When a surface O atom (bonded to H and Si, and to Hf of the adsorbate; 0.6 Å below the adsorbate-free surface's top heavy atom) beside intact adsorbed Hf(OEt)4 on a-SiO2 (4.1 OH/nm²) (adsorbed at a surface density of 0.34 × 10¹⁴ per cm²) is calculated with r2SCAN on r2SCAN+rVV10 geometries (remark: one small patch, and a learned potential made the glass; the surface is metastable, as it has a lower form; at best metastable, as a reacted form is lower), the ground-state Bader charge of O is -1.45 e and the QTAIM charge of O in the presence of the core hole, including the hole's charge is -0.88 e.